HfTi2Mo2N5 (R3m, #160) | DFT (r2SCAN) | density of states N(E) averaged over approximately EF ± 0.2 eV: 0.505 states/eV per atom